Q: What does ωB97M-V//ωB97X-D3(BJ) give for the gas-phase dissociative electron attachment e⁻ + HfCl3(NHtBu) → HfCl3⁻ + NHtBu (remark: not checked against measurements)?
A: The thermochemical onset at 0 K is 3.23 eV.

Q: What does ωB97X-D3(BJ) give for the metathesis reaction SiHCl3 + AlI3 → SiCl3I + AlHI2 in the gas phase?
A: The length of the newly formed Si–I bond in the first product is 2.39 Å, the Si-I Mayer BO (bond formed, product 1) is 1.24, the Hirshfeld atomic charge of silicon in product 1 is 0.29 e, the newly formed Al–H bond distance in product 2 is 1.57 Å, the Al–H Mayer bond order in the second product (new bond) is 0.96 and the Hirshfeld charge of the aluminum atom in the second product is 0.41 e.

Task: estimate the ωB97M-V//ωB97X-D3(BJ) result for the gas-phase electron–SiHCl2 collision process yielding the SiHCl⁺ fragment ion, a neutral Cl atom and 2 free electrons (remark: not checked against measurements).
Answer: thermochemical onset at 0 K 12.38 eV

Q: What does r2SCAN give for the self-trapped-hole peroxide state (q = +2) in amorphous InGaZnO4 (charge +2, as a peroxide ion, with O bonded to Zn at 2.06 Å, Zn at 2.18 Å, In at 2.20 Å, and O bonded to Zn at 2.01 Å, In at 2.23 Å) (remark: a learned potential made the glass; the holes would rather be in the valence band)?
A: The length of the O-O bond is 1.490 Å, the highest harmonic wavenumber of the defect with the host atoms frozen is 853 cm-1 and the average Bader charge of those O atoms is -0.70 e.

Q: What does harmonic transition-state theory on optB88-vdW//rev-vdW-DF2 give for the reaction C2H4* → 2 CH2* on Ni-terminated δ-Ni2Si(100) (axes b < a < c) (remark: the same calculation in rev-vdW-DF2 missed its lab check on barriers)?
A: The log10 of the forward rate constant in s⁻¹ at 200 °C is -6.8, the log10 of the forward rate constant in s⁻¹ at 300 °C is -3.6, the log10 of the forward rate constant in s⁻¹ at 400 °C is -1.2, the log10 of the backward rate constant in site⁻¹ s⁻¹ at 300 °C and unit coverages is 5.4 and the reactive sticking coefficient at 300 °C (log10) is -8.5.

Q: What does rev-vdW-DF2//r2SCAN+rVV10 give for the reaction AlCl3(g) + H* → AlCl2* + HCl(g) (exchange with a surface group; the molecule's Cl atom bonds to the surface group's H atom, and the rest of the molecule stays on the surface) at a surface N adatom on AlN(0001)-2×2, N adatom structure, H-covered (slab model with a 1.00 nm² lateral cell) (remark: not checked against measurements; no saddle was found)?
A: The ΔE‡ (from the adsorbed state) is 1.89 eV.

Task: estimate the ωB97M-V//r2SCAN+rVV10 result for SiMe3(NHSiMe3) adsorbed on a free monolayer of MoS2, with one top S in 16 missing (adsorbed as the whole molecule, 0.72 per square nanometre) (remark: not checked against measurements).
Answer: adsorption energy (negative if bound) -0.78 eV

Task: estimate the transition-state theory on rev-vdW-DF2//r2SCAN+rVV10 result for the reaction Cl* + SiHCl3 → H* + SiCl4 on Si0.5Ge0.5(100)-(2×1) slab with one Cl adsorbed on each atom of the surface dimers (1.22 nm² periodic slab, gas held at 10 Pa) (remark: this method missed its lab check on sticking probabilities; one random arrangement of the alloy).
Answer: Ea(from adsorbed state, 250 °C) in the Arrhenius rate law 1.62 eV, log10 of the surface reaction rate constant relative to the adsorbed state, k in s⁻¹, T = 250 °C -4.0, log kb (base 10, backward reaction, s⁻¹) at 250 °C -5.6 and log10 of the probability of reaction per gas-surface collision at 250 °C -18.6

Task: estimate the optB88-vdW//rev-vdW-DF2 result for the reaction SiH3SiH* → SiH3* + SiH* on Ru/Si-terminated CsCl-type RuSi(110) (remark: the same calculation in rev-vdW-DF2 missed its lab check; a bond is so stretched that an adsorbate may be little more than its pieces).
Answer: activation barrier relative to the adsorbed reactant 0.63 eV

Task: estimate the ωB97M-V/C-PCM//B3LYP-D4 result for the aqueous cleavage of the Sn-O bond of Sn(OH)3-OGa(OH)2(H2O) (a cluster model of an oxide of In, Ga, Zn or Sn, such as IGZO or ITO) by H3PO4 (3 extra explicit H2O, [etchant] = 1 M, incoming ligand coordinates to the metal first) (remark: this method missed its lab check; the change with temperature is unreliable; rough, as its top isn't a saddle; the metal has fewer neighbors than in many solids, so may react far more easily than its film; the metal may hold too few waters; ωB97M-V's barriers on metals are below measured ones; forms with a further bridge, which can be much lower, were left out).
Answer: common logarithm of the transition-state theory (TST) rate per bond per second in 1 molar etchant at 80 °C -0.9 and common logarithm of the transition-state theory (TST) rate per bond per second in 1 molar etchant at 160 °C 1.5

Task: estimate the PBEsol ΔSCF on r2SCAN+rVV10 geometries result for a C atom (bonded to 3 H and Ga) of intact adsorbed GaMe3 on pristine C54 TiSi2(001) (0.64 nm⁻² coverage) (remark: not checked against measurements; the thin slab distorts; the surface is metastable, as it has a lower form; at best metastable, as a reacted form is lower).
Answer: ΔEB(C 1s) relative to gas-phase TMGa (C bound to 3 H and Ga), with Φ of the adsorbate-free surface added to the adsorbate's EB -2.22 eV

Q: What does PBEsol give for Si_Ir in fcc Ir (remark: this method missed its lab check)?
A: The relaxation volume ΔV_rel is -1.6 Å^3, the biaxial strain coefficient of the formation energy, (111) plane, tensile strain positive is 56 meV/% and the slope of defect formation energy vs. axial tensile strain, uniaxial stress in the [100] direction is 16 meV/%.

Q: What does optB88-vdW//rev-vdW-DF2 give for CCH2CHCH(O)CHC* dissociation into CHCH(O)CHC* and CH2C* on Ru(0001) (remark: not checked against measurements)?
A: The ΔrE for separately adsorbed species is 0.09 eV.

Task: estimate the ωB97M-V//r2SCAN+rVV10 result for the reaction [C5H7O2]* + Mo(cht)(CO)3 → [C5H7O2]Mo(cht)(CO)2* + CO (Mo(cht)(CO)3 = tricarbonyl(cycloheptatriene)molybdenum) at a full inhibitor layer of acetylacetone (enol) (bound by Hacac + OH* → C5H7O2* + H2O; 3.6 per nm²), less one molecule per cell, on amorphous Al2O3 with 7.2 OH per nm² (1.11 nm² cell) (remark: not checked against measurements; a lower path may exist; one patch of a glass that a learned potential made; the slab has a lower form; the top may be a constrained point on the way into the layer).
Answer: transition-state energy referenced to the reactants at infinite separation 2.14 eV

Q: What does r2SCAN give for a Zn atom (bonded to 5 O; to 4 O without the defect; 3.75 Å from the defect) at interstitial H (charge -1; as H on metal; nearest metals Zn at 1.6 Å, In at 2.0 Å, In at 3.3 Å, Ga at 3.4 Å and In at 3.6 Å) in amorphous indium gallium zinc oxide with an atomic ratio of In:Ga:Zn = 2:2:1 (remark: such values missed their lab check; a learned potential made the glass; usually not the lowest form at this charge; includes a lasting rearrangement of the glass)?
A: The ⁶⁷Zn quadrupole coupling constant (C_Q) is 12.8 MHz and the asymmetry parameter η of the electric field gradient tensor is 0.81.

Q: What does PBE0-D3(BJ)//ωB97X-D3(BJ) give for the electron-induced fragmentation of gas-phase CoBr into Br⁺, a neutral cobalt atom and 2 outgoing electrons (remark: not checked against measurements; the double hybrid and the other functionals disagree; includes a large, rough spin-orbit shift)?
A: The thermochemical onset at 0 K is 15.14 eV.

Q: What does r2SCAN+rVV10 give for a surface O atom (bonded to Si, and to Hf of the adsorbate; 0.2 Å below the adsorbate-free surface's top heavy atom) beside reacted HfI4 (inserted into a surface Si-O bond) on dried amorphous SiO2, with strained, exposed Si and 1.4 free OH per nm² (coverage 0.69 per nm²) (remark: one small patch, and a learned potential made the glass; the surface is metastable, as it has a lower form; other products may be lower)?
A: The bond length d(O-Si) is 1.63 Å and the O–Hf bond length to the adsorbate is 1.94 Å.

Q: What does transition-state theory on optB88-vdW//r2SCAN+rVV10 give for the reaction Ru(PhEt)(Et-chd) → Ru(PhEt)* + Et-chd (Ru(PhEt)(Et-chd) = (1-ethyl-1,4-cyclohexadiene)(ethylbenzene)ruthenium) at a full inhibitor layer of acetylacetone (enol) (bound by Hacac + NH2* → C5H7O2* + NH3; 3.4 per nm²) on amorphous Si3N4 with surface densities of 4.3 NH2 and 4.3 NH per nm² (1.16 nm² periodic slab, gas held at 10 Pa) (remark: not checked against measurements; crowded by its periodic images; from a constrained structure, not a true saddle; its edge-sharing tetrahedra may be unusually reactive; one patch of a glass that a learned potential made; the slab has a lower form; with estimated vibrations)?
A: The log10 of the surface reaction rate constant relative to the adsorbed state, k in s⁻¹, T = 250 °C is -39.0.

Task: estimate the transition-state theory with Eckart tunneling on ωB97M-V//ωB97X-D3(BJ) result for gas-phase abstraction from RuCl2(CO)3 by atomic hydrogen to form RuCl(CO)3 and HCl (remark: not checked against measurements; in ωB97M-V at 300 °C it's limited by collisions, so only an upper bound; overstated, as the saddle lies below the reactants).
Answer: common logarithm of the limiting high-pressure reaction probability per collision at 100 °C 0.0, common logarithm of the limiting high-pressure reaction probability per collision at 200 °C 0.0, common logarithm of the limiting high-pressure reaction probability per collision at 300 °C 0.0 and common logarithm of the limiting high-pressure reaction probability per collision at 400 °C 0.0

Task: estimate the PBEsol + transition-state theory with r2SCAN vibrations result for hexagonal Al5W (P6322, No. 182) (exactly stoichiometric) (remark: the same calculation in r2SCAN missed its lab check on diffusion in compounds; a lower path may exist).
Answer: Arrhenius activation energy of the c-axis mass-transport diffusion coefficient of Al (not the tracer coefficient) at 300 °C 2.18 eV, log10 D_Al (cm²/s) at 100 °C, ∥ c, net transport, not tracer -30.6, log10 D_Al (cm²/s) at 300 °C, ∥ c, net transport, not tracer -20.3 and log10 D_Al (cm²/s) at 400 °C, ∥ c, net transport, not tracer -17.5

Task: estimate the B2GP-PLYP-D3(BJ)//ωB97X-D3(BJ) result for the dissociative attachment process e + TaCl3Br → Cl + TaCl2Br⁻ in the gas phase (remark: not checked against measurements).
Answer: thermochemical onset at 0 K 3.09 eV

Q: What does harmonic transition-state theory on RPBE//rev-vdW-DF2 give for the reaction HCHO* → HCO* + H* on Al/Ni-terminated NiAl(110)?
A: The log10 of the forward rate constant in s⁻¹ at 200 °C is 7.2, the log10 of the forward rate constant in s⁻¹ at 300 °C is 8.3, the log10 of the forward rate constant in s⁻¹ at 400 °C is 9.1, the log10 of the backward rate constant in site⁻¹ s⁻¹ at 300 °C and unit coverages is 7.9 and the reactive sticking coefficient at 300 °C (log10) is -6.0.

Q: What does B3LYP-D4/C-PCM give for the first transition state in the aqueous cleavage of the Ti-O bond of Ti(OH)3-OTi(OH)3 (a cluster model of TiO2) by HO2⁻ (keeping its O-O bond) (3 further explicit waters, etchant at 1 mol/L, a path on which the metal first binds the new group; at this point: Ti-O forms)?
A: The distance between the central Ti and the leaving O is 1.891 Å, the imag. freq. (abs. value) is 79 cm-1, the length of the forming Ti–O bond is 2.981 Å and the forming bond–leaving group bond angle is 74 deg.

Q: What does r2SCAN + harmonic transition-state theory give for He_i diffusion in cubic Mo (Im-3m, No. 229) (remark: not checked against measurements; rough, as the barrier is comparable to kT; most of the impurity would be trapped at vacancies, so a measured diffusivity would be lower)?
A: The log₁₀ D (D in m²/s) at 100 °C is -8.2, the log₁₀ D (D in m²/s) at 400 °C is -7.8, the log₁₀ D (D in m²/s) at 800 °C is -7.5, the diffusion Ea (local Arrhenius slope, 400 °C) is 0.08 eV and the common logarithm of the diffusion frequency factor D₀ in m²/s at 400 °C is -7.2.

Task: estimate the LAK on r2SCAN geometries result for Si3Ge in the P-4m2 structure with 3.12% substitution of Ge by Al (3.8×10²⁰ cm⁻³) (ordered alloy, neutral dopants in a periodic supercell, undoped r2SCAN lattice parameters, without SOC) (remark: the same calculation in HSE06 missed its lab check).
Answer: free-hole optical mass m_opt 0.353 mₑ and intraband plasma frequency 1.21 eV

Q: What does PBEsol give for the band of the antisymmetric Si-H stretch of SiH2 bonded to Cl and Si (one mode per cell) at the reacting site after the step SiH2Cl2(g) → SiH2Cl* + Cl* (at the two atoms of one dimer (bare Si and bare Si)) on Si(001)-(2×1):H surface (termination intact outside the sites involved) (computational cell 2.4 nm² in area) (remark: the product may have lower forms)?
A: The vibrational frequency in the harmonic approximation is 2149 cm-1.

Q: What does LAK on r2SCAN geometries give for an O atom (bonded to 2 In, 1 Ga and 1 Zn; 2.77 Å from the defect) at an O vacancy (charge 0; the missing O was bonded to 3 In and 1 Ga; nearest metals Ga at 1.6 Å, In at 1.8 Å, In at 2.4 Å, In at 2.7 Å and In at 3.4 Å) in amorphous indium gallium zinc oxide with an atomic ratio of In:Ga:Zn = 3:1:1 (remark: such values missed their lab check; a learned potential made the glass)?
A: The C_Q(¹⁷O) is 1.17 MHz.

Task: estimate the rev-vdW-DF2 result for Al(pentane-2,4-dionato)I2 adsorbate on CoAl(110) with mixed Al/Co termination (acac: acetylacetonate) (remark: this method missed its lab check on binding energies; an adsorbate has partly split; some starts fell apart, so it may be short-lived).
Answer: Gibbs adsorption energy within the harmonic approximation at 200 °C and 10 Pa -1.94 eV, Gibbs adsorption energy within the harmonic approximation at 300 °C and 10 Pa -1.66 eV and Gibbs adsorption energy within the harmonic approximation at 400 °C and 10 Pa -1.37 eV

Task: estimate the LAK on r2SCAN geometries result for an O atom (bonded to 3 In and 1 Ga; 2.96 Å from the defect) at an O vacancy holding one H (charge +1; as H on metal; the missing O was bonded to 3 In and 1 Zn; nearest metals Zn at 1.9 Å, In at 2.2 Å, In at 2.3 Å, In at 2.7 Å and Zn at 3.6 Å) in amorphous indium gallium zinc oxide with an atomic ratio of In:Ga:Zn = 1:1:2 (remark: such values missed their lab check; a learned potential made the glass; includes a lasting rearrangement of the glass).
Answer: C_Q(¹⁷O) 1.83 MHz

Q: What does rev-vdW-DF2 give for the elementary step BHCl* + * → BCl* + H* on Ni(111)?
A: The transition-state B–H bond length for the bond being broken is 1.75 Å, the ν_imag of the transition state (magnitude, slab frozen) is 507 cm-1 and the q_Bader(ads) at the TS is -0.04 e.

Task: estimate the r2SCAN result for an O atom (bonded to 2 Ga; 3.61 Å from the defect) at interstitial H (charge -1; as H on metal; nearest metals Ga at 1.6 Å, Ga at 2.1 Å, Ga at 3.0 Å, Ga at 3.1 Å and Zn at 3.3 Å) in a-Ga-Zn-O (cation ratio Ga:Zn = 5:1) (remark: such values missed their lab check; a learned potential made the glass; usually not the lowest form at this charge; includes a lasting rearrangement of the glass).
Answer: C_Q(¹⁷O) -5.65 MHz and asymmetry parameter η of the electric field gradient tensor 0.66

Q: What does HSE06 + Boltzmann transport with a constant relaxation time give for NaAlSi (P4/nmm) (r2SCAN structure) (remark: the same calculation in r2SCAN missed its lab check on Hall coefficients for a constant mean free path; a component's sign depends on the scattering that is assumed; so anisotropic that a polycrystal's value can lie far from the mean)?
A: The initial slope dρ_H/dB of the ordinary Hall resistivity for B ∥ a at 295 K (negative if electron-like) is 124 ×10⁻¹⁰ m³/C, the ordinary part of the weak-field Hall coefficient at 295 K for H//c (RH < 0 if electron-like) is -70.0 ×10⁻¹⁰ m³/C and the ordinary Hall effect (OHE) coefficient averaged over orientations at 295 K (weak field, negative for electrons) is 59.4 ×10⁻¹⁰ m³/C.